First-principles data

formula	space group	case	functional	remark	result
CrIr₅	Cmmm	-	hybrid DFT (HSE06)	-	lowest optical phonon at the zone centre (negative if imaginary) 117.6 cm⁻¹
Ag₃TiF₇	R3m	-	hybrid DFT (HSE06)	-	calculated band gap 3.38 eV
Rh₃NiAl₂	P4/mmm	-	DFT (r2SCAN)	doubtful: two programs disagree under PBEsol	lattice constant c 8.831 Å
PbFe₂I₆	C2/m	at the lattice parameters of PbMn₂I₆	hybrid DFT (HSE06)	-	largest spin moment on one atom 3.686 μB
HfTaGaC	P3̄m1	-	DFT (PBEsol)	-	formation energy -0.70 eV/atom
Sr₂MoWO₆	P1̄	-	PET-MAD-S 1.6 (machine-learned potential)	doubtful: the cell and its end members may not have kept one structure	energy of mixing from SrMoO3 and SrWO3 in the C2/m structure -22.39 meV/atom
Zr₂VB₄	Immm	(001)-plane biaxial strain: +2.4%, cell clamped out of plane	DFT (PBEsol)	without LO-TO splitting	highest zone-center phonon frequency 854 cm-1
LaAgMgAl₄	P4/mmm	-	PET-OMAD-S (machine-learned potential)	-	formation energy -0.14 eV/atom